formula & symmetry & system & theory & remark & result \\
\hline
protolytic elimination of HF from WH$_{2}$F$_{4}$ + H$_{2}$ to form WH$_{3}$F$_{3}$ in the gas phase & - & - & PW6B95-D3(BJ) on a saddle from the learned potential OrbMol-v2 & not checked against measurements; DFT didn't confirm this saddle & transition-state electronic energy relative to the separated reactants (singlet path) 98.2 kJ/mol \\
NbB$_{2}$ & #191 & fluorine trapped by the boron vacancy, F at a site neighboring 1 B & PBEsol on rescaled r2SCAN geometries & not checked against measurements; the real crystal is probably full of vacancies, unlike this ideal one & binding energy of interstitial F to the vacancy (positive if they attract, without zero-point energy) 2.26 eV; binding energy of interstitial F to the vacancy (positive if they attract, with zero-point energy from r2SCAN) 2.28 eV \\
4H-SiC & P63mc & B on Si's site next to Mg on Si's site, on the quasi-cubic site of Si and the quasi-cubic site of Si, net spin 3 μB at charge 0 and 2 μB at charge -1, in a metastable form at charge -1 & HISS & the spin is unsure; this method missed its lab check & transition level above valence band (0/-1) 0.88 eV; transition level below conduction band (0/-1) 2.80 eV \\
Ga-Zn-O in the amorphous phase (Ga:Zn at. ratio 5:1) & - & Zn atom (bonded to 4 O at 1.95 to 2.02 Å), quenched sample no. 8, free of defects & LAK on r2SCAN geometries & such values missed their lab check; a learned potential made the glass & quadrupole coupling C_Q of ⁶⁷Zn -9.3 MHz \\
monoclinic HfO$_{2}$ & #14 & Ti–Sn complex (Ti$_\text{Hf}$–Sn$_\text{Hf}$), spin-1/2 center with charge +1 and roughly C1 symmetry & DD-PBE0 on HSE06 geometries & - & net spin on all the Hf atoms -0.02 electrons; net spin on all the O atoms 1.05 electrons; net spin on all the Sn atoms 0.00 electrons; net spin on all the Ti atoms -0.04 electrons \\
BaZrO$_{3}$ (perovskite, 8 f.u.) with 1 La-for-Ba and 1 Na-for-Ba substitutions & - & lowest-energy configuration found, zero stress, space group P$\bar{4}$m2, pseudocubic axes with a ≤ b ≤ c & PBEsol & the same calculation in r2SCAN+rVV10 missed its lab check & soft-mode frequency along a 57 cm-1; soft-mode frequency along b 57 cm-1; soft-mode frequency along c 49 cm-1; soft-mode share of the ionic permittivity along a 0.18; soft-mode share of the ionic permittivity along b 0.18; soft-mode share of the ionic permittivity along c 0.39 \\
single Zr adatom at a square-microfacet (A-type) step on the Os(0001) surface & - & - & r2SCAN+rVV10 & this method missed its lab check on barriers; the program warned about an electronic state & barrier for descending the step by a hop, from its upper edge 0.719 eV; barrier for descending the step by exchange, from its upper edge 1.015 eV \\
amorphous In-Ga oxide (In:Ga = 3:1) & - & Ga atom (with a share of the trapped electrons; neighbours O at 1.88, 1.88 and 2.00 Å; nearest metal In at 2.67 Å; 1.7 Å from the defect) at an O vacancy holding one H (charge -1; as H on metal; the missing O was bonded to 3 In and 1 Ga; nearest metals Ga at 1.7 Å, In at 1.9 Å, In at 2.4 Å, In at 2.5 Å and In at 3.6 Å) & LAK on r2SCAN geometries & such values missed their lab check; a learned potential made the glass; it may ionize in a larger cell; metals trap two of the electrons, and in HSE06 such forms are almost never as stable as charge +1; the sign means little, as η is near 1 & quadrupole coupling C_Q of ⁷¹Ga -24.9 MHz; field-gradient asymmetry η 0.89 \\
2H-AlN & - & S-on-N substitution (S$_\text{N}$), total magnetic moment 0 μB for q = +1 and 1 μB for q = 0 & r2SCAN & this method missed its lab check & transition level above valence band (+1/0) 4.66 eV; transition level below conduction band (+1/0) 0.25 eV \\
wurtzite ZnO & - & B-on-O substitution (B$_\text{O}$), charge state +3, off-site B (interstitial–vacancy-like), free-carrier scattering neglected, defect concentration 1×10²⁰ cm⁻³ & r2SCAN + T-matrix and Boltzmann transport & this method missed its lab check on dopants that give free carriers; the longest shear waves are probably too slow & mean phonon-defect scattering rate from the mass change alone (0.5 THz) 7.5e-05 ns⁻¹; mean phonon-defect scattering rate from the mass change alone (1 THz) 0.0011 ns⁻¹ \\
reaction Rh(cyclo[CH2CHCHCHCHCH])(EtCp)* → Rh(EtCp)* + cyclo[CH2CHCHCHCHCH]* on Rh(100) & - & - & harmonic transition-state theory on RPBE//rev-vdW-DF2 & an adsorbate's ring lies on the surface, and has nearly left its metal; the barrier may be far too high, as the path may not begin at the reactant's lowest pose & log10 of the forward rate constant in s⁻¹ (200 °C) 4.3; log10 of the forward rate constant in s⁻¹ (300 °C) 5.8; log10 of the forward rate constant in s⁻¹ (400 °C) 6.9 \\
rutile SnO$_{2}$ & - & vacancy–Sb complex (V$_\text{Sn}$–Sb$_\text{Sn}$), charge -2, spin 1/2, about C1 symmetry, nucleus: Sn with 6 O at 2.06 to 2.07 Å, 3.56 Å from the atom with the most spin & r2SCAN on HSE06 geometries & not fully relaxed & net spin on the atom (in its Voronoi cell) -0.001 electrons \\
pristine W(110) & - & Cl atom (bonded to Ta, and to 2 W of the surface; one of 2 alike) of intact adsorbed TaCl5, adsorption density 0.88 nm⁻² & r2SCAN ΔSCF on r2SCAN+rVV10 geometries & its lab check passed, but had no case like this; partly dissociated, with a bond stretched by over 18%; at best metastable, as a reacted form is lower & core-level Cl 2p3/2 binding energy (from the Fermi level, calibrated to one measured line) 199.12 eV \\
La$_{2}$O$_{3}$ with an amorphous structure & - & one He atom, lowest-energy solute site in one amorphous cell, centred 2.62 Å from the nearest atom of the solute-free host, minimum solute–host separation r(He–O) = 2.68 Å & PBE0-D3(BJ) on r2SCAN+rVV10 geometries & not checked against measurements; a learned potential made the glass & solution energy (from the free gas, negative if bound) 0.16 eV \\
elementary reaction MoI$_{4}$(ads) + SiCl$_{3}$(ads) → MoI$_{3}$(ads) + SiCl$_{3}$I(ads) on Mo/Si-terminated tetr-MoSi$_{2}$(110) & - & - & harmonic transition-state theory on r2SCAN+rVV10//rev-vdW-DF2 & the same calculation in rev-vdW-DF2 missed its lab check on barriers & log10 of the forward rate constant in s⁻¹ (200 °C, per site at unit coverages) 2.9; log10 of the forward rate constant in s⁻¹ (300 °C, per site at unit coverages) 4.8; log10 of the forward rate constant in s⁻¹ (400 °C, per site at unit coverages) 6.2; log10 of the backward rate constant in s⁻¹ (300 °C, per site at unit coverages) 13.1 \\
bare amorphous InGaZnO4 & - & band of the antisymmetric C-H stretch of CH3 bonded to Al (4 modes per cell) at the reacting site before the step AlMe2* → AlMe* + Me* (earlier: AlMe3 monomer dissociates at its bond to Me), 1.2 nm² cell & rev-vdW-DF2 & one small patch, and a learned potential made the glass & mean length of the stretching bonds 1.106 Å \\
gas-phase oxidative addition Ru(cymene) + H2S → RuH(cymene)(SH) & - & cymene: p-cymene & PW6B95-D3(BJ)//ωB97X-D3(BJ) (ωB97X-V for some structures) & the same calculation in ωB97M-V missed its lab check on activation energies; spin-contaminated & activation enthalpy at 298 K (from separated reactants, singlet path) -56.6 kJ/mol \\
Sb-doped zinc-blende AlN (8.33% of cations replaced) & - & zero stress, one Al$_{44}$Sb$_{4}$N$_{48}$ special quasirandom structure (SQS) & r2SCAN+rVV10 & - & volume per cation site 21.67 Å³ \\
reaction Mo(CH2CHCH2)Cp(CO)2* → Mo(CH2CCH2)Cp(CO)2* + H* on Mo(321) precovered with 1.8 CH2CHCH2 per nm² & - & in-plane cell area 1.67 nm² & rev-vdW-DF2 & this method missed its lab check on clean surfaces' barriers; the layer rearranges into a higher form than its reference, and a lower one may exist; the search may have missed a lower arrangement of the layer & energy of the transition state relative to the gas-phase reactant -4.21 eV \\
tetragonal P42/nmc ZrO$_{2}$ with Ba and W substituting 3.12% and 3.12% of the cations, respectively & - & zero stress, one Zr$_{30}$BaWO$_{64}$ special quasirandom structure (SQS) & r2SCAN+rVV10 & - & density 6.171 g/cm³; effective polar phonon frequency 204 cm-1 \\
ZB InP & - & Ga-on-P substitution (Ga$_\text{P}$), charge -1, spin 1/2, about C1 symmetry, nucleus: In with 1 Ga at 2.52 Å and 3 P at 2.58 to 2.59 Å, 2.52 Å from the atom with the most spin & HSE06 & - & net spin on the atom (in its Voronoi cell) 0.003 electrons; net s spin on the atom (in its PAW sphere) -0.005 electrons; net p spin on the atom (in its PAW sphere) -0.004 electrons; net d spin on the atom (in its PAW sphere) 0.006 electrons \\
bare (100) surface of TiN & - & ordered monolayer of the phosphonic acid C11H25O4P (R-PO(OH)2 → RPO3H* + ½ H2, R = 11-hydroxyundecyl), coverage 4.48 molecules nm⁻², 2 per surface cell & r2SCAN+rVV10 on rev-vdW-DF2 geometries & this kind of calculation missed its lab check; such changes were mostly too negative & change in work function on coating 1.02 eV \\
(100) silicon with a 2×1 dimer reconstruction and every dimer atom singly H-terminated & - & etch step I2(g) → I (held as an anion, near the surface but with no covalent bond to it) + I (on a further Si), with the surface's Si-Si parted, and Si-H formed (the first reaction of I2 near the Si-Si back bond of (*Si)SiI3; once the site has reacted with 2 HI), simulation cell of 1.18 nm² & HSE06-D3(BJ)//r2SCAN+rVV10 & its k-points omit Γ, so the gap may be too wide; the saddle covers only part of the step & computed gap of the thin slab with its surface states (at the transition state) 1.67 eV \\
surface dissociation step C$_{2}$H$_{5}$* + * → C$_{2}$H$_{4}$* + H* on Hf/N-terminated HfN(100) & - & - & r2SCAN+rVV10//rev-vdW-DF2 & the same calculation in rev-vdW-DF2 missed its lab check & activation barrier from the adsorbed reactant 1.23 eV \\
interstitially incorporated Ir in amorphous CaMgSi$_{2}$O$_{6}$ & - & net charge +1, mean of the cells & r2SCAN+rVV10 on r2SCAN geometries & not checked against measurements; a learned potential made the glass & barrier to migrate 10 Å from its lowest site 3.11 eV \\
MgCp2 + clean Ta(110) adsorption system & - & molecularly adsorbed at 0.81 per nm² & vdW-DF2 & the same calculation in r2SCAN+rVV10 missed its lab check; partly dissociated, with a bond stretched by over 18%; at best metastable, as a reacted form is lower in r2SCAN+rVV10 & adsorption energy (negative if bound) -0.88 eV \\
β-Si$_{3}$N$_{4}$(0001) surface with 6.0 NH$_{2}$ groups and 6.0 NH groups per nm² & - & etch step (*N)2(*NH)SiF + HF(g) → (*N)2SiF2···*NH2 (HF adding across the Si-N back bond (to *NH); biaxially strained by -4%), simulation cell of 1.38 nm² & transition-state theory on HSE06-D3(BJ)//r2SCAN+rVV10 & r2SCAN+rVV10 missed its lab check on barriers; a lower path may exist & log10 of the rate constant of crossing the barrier in s⁻¹ (from the adsorbed state, 25 °C) -19.4; log10 of the rate constant of crossing the barrier in s⁻¹ (from the adsorbed state, 250 °C) -5.7; log10 of the rate constant of crossing the barrier in s⁻¹ (from the adsorbed state, 600 °C) 1.6 \\
rearranged form of amorphous SiO2 with OH, then modified (added HF: 4.1 per nm²) & - & recoil ejection of H2O from the surface, kick along the outward normal to the group H2O as a whole, which has no covalent bonds to the surface and whose H is outermost, 1.45 nm² cell at 0 K & r2SCAN & not checked against measurements; a learned potential made the glass & frozen-atom removal energy (to take neutral H2O far away with every atom frozen) 0.80 eV \\
SiO2 on Si(001) & - & Si atom (bonded to 3 Si at 2.35 to 2.45 Å; 0.0 Å from the defect's centre; 0.5 Å into the Si from the interface) at a Si dangling bond (backed by three Si) (charge -1; 0.5 Å into the Si from the interface) in a stack & PBEsol ΔSCF on HSE06 geometries & atoms' shifts narrowly missed their lab check; one small model of the interface; the frozen core made Si's shifts 12% too large in test molecules & core-level Si 2p binding-energy shift (relative to the same atom without the defect) -1.26 eV; initial-state part of the Si 2p shift (relative to the same atom without the defect) -1.02 eV; final-state (screening) part of the Si 2p shift (relative to the same atom without the defect) -0.24 eV \\
fourth intermediate in the aqueous cleavage of the Si-N bond of Si(NH2)2F-NHSiH3 (a cluster model of silicon nitride) by HF2⁻ & - & 6 further explicit waters, etchant at 1 mol/L, associative path; at this point: adduct & ωB97M-V/SMD//B3LYP-D4 & - & Si-N Wiberg bond order (bond to the leaving group) 0.41; intrinsic atomic orbital charge on the central Si 1.83 e; intrinsic atomic orbital charge on the leaving N -0.94 e; Si-O Wiberg bond order (new bond) 0.58 \\
amorphous Ga2O3 & - & O atom (bonded to 3 Ga at 1.84 to 1.90 Å) (the lower in coupling of 2 such), defect-free, quenched sample 6 & r2SCAN with semicore states & such values missed their lab check; a learned potential made the glass & quadrupole coupling C_Q of ¹⁷O 4.68 MHz \\
Si$_{0.5}$Ge$_{0.5}$(100)-2×1 with one H saturating the dangling bond of each dimer atom & - & etch step (*Ge)2(*SiH)Ge• + HBr(g) → (*Ge)2(*SiH)GeBr + H(g) (the dangling bond taking Br from HBr), simulation cell of 1.22 nm² & RPBE//r2SCAN+rVV10 & not checked against measurements; one random arrangement of the alloy & adsorption energy before reaction (negative if bound) -0.01 eV; reaction energy (from the separated reactants to the separated products) 0.88 eV; reaction energy (from the separated reactants to the adsorbed products, before desorption) 0.87 eV; desorption energy of the gaseous product 0.01 eV \\